Simulation summary

When the reaction Si-H* + SiMe3(NC4H8) → Si-SiMe3* + pyrrolidine (ligand exchange on a hydrogen-ended surface) on Si(100)-(2×1)-H with singly H-terminated dimer atoms (1.18 nm² cell) is calculated with ωB97M-V//r2SCAN+rVV10 with a CCSD(T) cluster correction (remark: not checked against measurements), the activation barrier (from the adsorbed state) is 1.28 eV, the transition-state energy (relative to the separated reactants) is 0.68 eV, the reverse barrier (from the adsorbed products) is 0.99 eV and the overall barrier (largest rise from any state to a later one, desorption included) is 1.28 eV.